First-principles data

| Crystal | Space group | System | Functional | Remark | Result |
|---|---|---|---|---|---|
| Ge$_{5}$STe$_{4}$ | C2/m | - | SevenNet-l3i5 (machine-learned potential) | - | polycrystalline shear modulus in the Voigt-Reuss-Hill approximation 27.95 GPa; E$_{VRH}$ 70.30 GPa; Poisson's ratio (Hill) 0.257; v$_{L}$ (polycrystal) 3.819 km s⁻¹; speed of sound (shear waves, polycrystal) 2.183 km s⁻¹; Debye characteristic temperature from elastic data 244.9 K |
| CuAl$_{2}$Se$_{3}$Br | Cm | - | DFT-r2SCAN | doubtful | hole conductivity effective mass (directional harmonic mean) 1.030 m₀ |
| MgLaSn2 | P4/mmm | - | MACE-MPA-0 (machine-learned potential) | - | polycrystalline shear modulus in the Voigt-Reuss-Hill approximation 26.17 GPa; E$_{VRH}$ 66.25 GPa; C11 65.03 GPa; C12 28.68 GPa; C13 36.68 GPa; C33 103.8 GPa |
| CdHg$_{2}$Zn$_{2}$Se$_{5}$ | R3m | biaxially strained by +3.6% in the (0001) plane, cell otherwise fixed | DFT-r2SCAN | without LO-TO splitting | highest Γ-point phonon frequency 209 cm-1 |
| Ru4PdSi5 | P4/mmm | - | PET-MAD-S 1.6 (machine-learned potential) | - | mean atomic volume 12.7 Å^3/atom |
| Lu$_{2}$Hf$_{2}$O$_{5}$Se$_{2}$ | I4/mmm | lattice fixed to that of La$_{2}$Hf$_{2}$O$_{5}$Se$_{2}$ | DFT-r2SCAN | - | low-frequency dielectric constant 35.6 |
| TiPd2 | I4/mmm | +3% uniaxial strain along [100], other dimensions held | DFT (LDA) | without LO-TO splitting | highest Γ-point phonon frequency 211 cm-1 |
| Cu2HgSiSSe3 | Cm | - | PET-OMat-S (machine-learned potential) | - | bulk modulus 61 GPa |
| CsCaTlF4 | I4mm | - | DFT-HSE06 | - | calculated lowest direct band-gap energy E$_{dir}$ 5.777 eV; hole conductivity effective mass (directional harmonic mean) 1.675 m₀ |
| A15 Cr$_{3}$Pt | Pm$\bar{3}$n | - | DFT-HSE06 | - | calculated band gap E$_{g}$ 0.00 eV |
| InGaB$_{2}$N$_{4}$ | I$\bar{4}$2m | - | WC | - | hole conductivity effective mass (directional harmonic mean) 0.483 m₀ |
| Bi$_{2}$SeS | R3m | - | GAM | - | E$_{form}$ 0.00 eV/atom |
| CuAgCoBr$_{4}$ | I$\bar{4}$ | ε_[110] = +3%, uniaxial | DFT-PBEsol | - | mean atomic volume 26.6 Å^3/atom |
| SrPb$_{4}$Se$_{5}$ | Immm | - | r2SCAN+rVV10+SOC | - | calculated band gap E$_{g}$ 0.50 eV |
| ScTa3Zr2 | P-62m | - | r2SCAN+SOC | - | D(E) averaged from about 0.2 eV below to about 0.2 eV above E$_{F}$ 1.245 states/eV per atom |
| K$_{3}$RbSeTe | R3m | - | MACE-MPA-0 (machine-learned potential) | - | polycrystalline shear modulus in the Voigt-Reuss-Hill approximation 7.09 GPa; E$_{VRH}$ 17.88 GPa; ω$_{max}$(Γ) of the simulation cell 119.2 cm-1; Rb$_{4}$SeTe–K$_{4}$SeTe mixing energy (R$\bar{3}$m endmembers as reference) 0.351 meV/atom; Poisson's ratio (Hill) 0.261; v$_{L}$ (polycrystal) 2.928 km s⁻¹ |